Calculated properties

[ωB97M-V/SMD//B3LYP-D4] the first intermediate in the aqueous cleavage of the Si-Si bond of Si(OH)F-Si on an edge of a ten-atom cage cut from silicon and capped with H, as on a (100) face (a cluster model of silicon) by HF, 3 further explicit waters, etchant at 1 mol/L, associative path; at this point: adduct: Si-Si Wiberg bond order (bond to the leaving group) = 0.89, IAO charge on the central Si atom = 1.23 e, IAO charge on the leaving Si = -0.02 e
[transition-state theory on optB88-vdW//r2SCAN+rVV10] amorphous Si3N4 with 4.3 NH2 and 4.3 NH per nm², reaction W(CO)6 → WC6O6* (in which the surface's Si-N bond parts), 1.16 nm² cell, gas at 10 Pa (remark: r2SCAN+rVV10 missed its lab check on sticking probabilities; its edge-sharing tetrahedra may be unusually reactive; one patch of a glass that a learned potential made; the product can fall back, so it assumes a further step that takes 1 s; the slab has a lower form): log10 of the net turnover frequency in s⁻¹ at 150 °C, neglecting competing reactions = -8.3, log10 of the net turnover frequency in s⁻¹ at 250 °C, neglecting competing reactions = -7.0, log10 of the net turnover frequency in s⁻¹ at 350 °C, neglecting competing reactions = -6.5, log10 of the net turnover frequency in s⁻¹ at 450 °C, neglecting competing reactions = -7.4
[HSE06 (relaxed in HSE06)] Cl on O's site in amorphous In-Zn oxide (In:Zn = 1:2), at an O site originally bonded to Zn at 2.02 Å, In at 2.09 Å, In at 2.13 Å, Zn at 2.22 Å, Fermi level at the conduction band minimum, against ½Cl2 and ½O2 (remark: a learned potential made the glass; not checked against measurements; one site in one model; may include the glass's own relaxation): defect formation energy E^f[X^q] for q = +1 = 1.64 eV
[LDA] tetragonal (P42/nmc) ZrO2 with Te on 6.25% of the cation sites, stress-free, one quasi-random Zr30Te2O64 cell (remark: not checked against measurements): ⟨ε∞⟩ = 5.84
[r2SCAN+rVV10] SrHfO3 (perovskite, 8 f.u.) with Ga-for-Hf substitution (×1) and interstitial H (×1), lowest-energy config. found, stress σ = 0, s.g. P1 (remark: not checked against measurements): CN_eff(Hf) = 6, max. Hf displacement from ideal site = 0.10 Å, average length of the bonds to gallium = 2.004 Å, smallest nearest-neighbor distance around Ga = 1.902 Å, CN_eff(Ga) = 5.6, max. Ga displacement from ideal site = 0.18 Å
[transition-state theory on r2SCAN+rVV10] pristine W(110), tetrakis(dimethylamido)hafnium adsorbed on a full inhibitor layer of benzenethiol (bound by PhSH → C6H5* + S* + ½ H2; 2.0 per nm²), A = 1.48 nm² per cell (remark: not checked against measurements; with estimated vibrations): Arrhenius activation energy for molecular desorption (250 °C) = 0.89 eV, log10(A_des / s⁻¹) for molecular desorption at 250 °C = 19.1, lg(k_des/s⁻¹), molecular desorption, T = 150 °C = 8.4, lg(k_des/s⁻¹), molecular desorption, T = 250 °C = 10.5, lg(k_des/s⁻¹), molecular desorption, T = 350 °C = 11.8
[r2SCAN] interstitial O2 molecule in 4:1:1 amorphous In-Ga-Zn oxide (ratio In:Ga:Zn), q = 0, O2 (triplet), no M–O bonds (M = metal) (remark: a learned potential made the glass): d(O–O) = 1.206 Å, highest harmonic wavenumber of the defect with the host atoms frozen = 1560 cm-1, avg. Bader charge per atom of that O = -0.06 e
[r2SCAN] a-InGaZnO4 at a low density of 5.53 g/cm³, O atom (bonded to 1 In and 2 Ga; 2.76 Å from the defect) (the lower in shift of 2 such) at an O vacancy holding two H (charge +2; as one H on metal and a hydroxyl; the missing O was bonded to 2 In, 1 Ga and 1 Zn; nearest metals Ga at 1.7 Å, Zn at 2.0 Å, In at 2.6 Å, In at 2.9 Å and Ga at 3.1 Å) (remark: not checked against measurements; a learned potential made the glass; without the cell's charged background, about 0.2 eV higher per unit of positive charge; with the core hole its sign may differ): initial-state O 1s core-level shift (CLS) from the mean O binding energy in the defect-free film = 0.71 eV, O 1s BE shift (initial state only, same atom, defective minus pristine) = -0.14 eV
[HSE06 on r2SCAN geometries] interstitial Al in amorphous LaAlO3, EF = Eg/2 above the VBM (remark: not checked against measurements; a learned potential made the glass): q of the most stable charge state = 3 e
[PBEsol ΔSCF on r2SCAN+rVV10 geometries] pristine p(2×2)-reconstructed Si(100) with buckled dimers, S atom (in F3S; bonded to 3 F, and to Si of the surface) of reacted SF6 (split into F3S (on Si) and 3 × F (on Si)), surface coverage 0.85 nm⁻² (remark: its lab check passed, but had no case like this; other products may be lower; less sure, as electrons probably drifted into a level that the hole pulls down): binding energy Eb of the sulfur 2p3/2 level with respect to the vacuum level of the surface without adsorbates (calibrated to one measured line) = 171.23 eV
[HISS] interstitial F in a non-crystalline In-Ga-Zn mixed oxide (In:Ga:Zn = 2:3:1 by moles of metal), at a site where it rests at charge -1 as a fluoride ion, with F bonded to Zn at 2.10 Å, In at 2.18 Å, In at 2.55 Å, In at 2.63 Å, Fermi level at the conduction band minimum, against ½F2 (remark: a learned potential made the glass; not checked against measurements; one site in one model): defect formation energy E^f[X^q] for q = -1 = -3.68 eV
[rev-vdW-DF2] C2H2(a) → CHC(a) + H(a) on IrAl(110)-Al/Ir (remark: not checked against measurements): reaction energy with each species adsorbed separately = 0.52 eV